First-principles data

disilicon dinitride oxide (Si2N2O) (#36), P(Si)–P(Si) complex / PBE0 (remark: some electrons of P_Si–P_Si(-4) may be the host's own; P_Si–P_Si(-4) may not be converged; some electrons of P_Si(-3) may be the host's own) / binding energy (positive if they attract) (P_Si(-3) + P_Si(-1) → P_Si–P_Si(-4)) -0.29 eV
hexagonal germania, V(Ge)–Si(Ge) complex / HSE06 hybrid DFT (remark: Si_Ge–v_Ge(0) has rearranged away from the named sites; the host may rearrange around Si_Ge–v_Ge(0); Si_Ge–v_Ge can rearrange into a lower defect; v_Ge can rearrange into a lower defect) / binding energy (positive if they attract) (Fermi level at the host's own trapped hole's level) 0.32 eV / binding energy (positive if they attract) (Fermi level at mid-gap) 0.32 eV / binding energy (positive if they attract) (between neutral defects) 0.32 eV
2H-tungsten diselenide, P(Se)–Cl(Se) complex / HSE06 hybrid DFT / binding energy (positive if they attract) (Fermi level at the valence band's top) 0.36 eV / binding energy (positive if they attract) (Fermi level at mid-gap) 0.50 eV / binding energy (positive if they attract) (Fermi level at the conduction band's bottom) 0.31 eV / binding energy (positive if they attract) (between neutral defects) 1.61 eV
beta-silicon nitride (#176), V(Si)–Hf(Si) complex / HSE06 hybrid DFT (remark: Hf_Si–v_Si(-4) may not be converged; Hf_Si–v_Si can rearrange into a lower defect; v_Si(-4) may not be converged; v_Si can rearrange into a lower defect) / binding energy (positive if they attract) (Hf_Si(0) + v_Si(-4) → Hf_Si–v_Si(-4)) 2.35 eV
anatase TiO2 (I41/amd), Mg on Ti's site next to interstitial H / r2SCAN meta-GGA (remark: the host may rearrange around Mg_Ti–H_i(+1)) / binding energy (positive if they attract) (Mg_Ti(0) + H_i(+1) → Mg_Ti–H_i(+1)) 0.29 eV
alpha-quartz silica, Li(i)–N(O) complex / HSE06 hybrid DFT (remark: the host may rearrange around N_O–Li_i(-2); some electrons of N_O–Li_i(-2) may be the host's own; the host may rearrange around Li_i(-1)) / binding energy (positive if they attract) (Fermi level at the conduction band's bottom) -0.11 eV
HfO2 (Pca21), Al on Hf's site next to Sc on Hf's site / PBE0 (remark: the host may rearrange around Al_Hf–Sc_Hf(0)) / binding energy (positive if they attract) (Al_Hf(0) + Sc_Hf(0) → Al_Hf–Sc_Hf(0)) 1.30 eV
bixbyite yttria, Zr(Y)–F(O) complex / HSE06 hybrid DFT / binding energy (positive if they attract) (F_O(+1) + Zr_Y(+1) → F_O–Zr_Y(+2)) -0.40 eV / binding energy (positive if they attract) (F_O(0) + Zr_Y(+1) → F_O–Zr_Y(+1)) 0.15 eV / binding energy (positive if they attract) (F_O(-1) + Zr_Y(+1) → F_O–Zr_Y(0)) 0.52 eV / binding energy (positive if they attract) (F_O(-1) + Zr_Y(0) → F_O–Zr_Y(-1)) 0.37 eV / binding energy (positive if they attract) (F_O(-1) + Zr_Y(-1) → F_O–Zr_Y(-2)) 0.15 eV